First-principles data

* Bi2ZrO5 (No. 14): r2SCAN+rVV10 cell volume per atom 13.7 Å³/atom
* AlMoO3 (R-3): r2SCAN+U shear modulus μ 111 GPa, E-modulus 287 GPa